Within r2SCAN+rVV10, a shorted capacitor of wurtzite AlN (0001) between RuAl(110) electrodes (8 cation planes thick, CsCl-type RuAl strained to fit the film, abrupt single-domain model, polarized from bottom to top, with one N vacancy in the outermost layer at the bottom interface, one per 83 Å², neutral cell) (remark: not checked against measurements; the electrode is strained by up to 6.2%; an electrode reconstructed) is found to have an uncorrected E_form per vacancy with μ set by N2 at 0 K of 2.46 eV, an excess Bader electron count due to the defect, summed over the bottom electrode's own atoms of 1.43 and a Bader electron transfer ΔN (defect → top-electrode atoms) of -0.08.
Within PBEsol with a finer k-mesh on r2SCAN+rVV10 geometries, a shorted capacitor of wurtzite AlN (0001) between WSi2(110) electrodes (8 cation planes thick, tetragonal WSi2 strained to fit the film, abrupt single-domain model, polarized from bottom to top, with one N vacancy in the outermost layer at the bottom interface, one per 75 Å², neutral cell) (remark: not checked against measurements; an electrode reconstructed) is found to have an uncorrected E_form per vacancy with μ set by N2 at 0 K of 2.95 eV.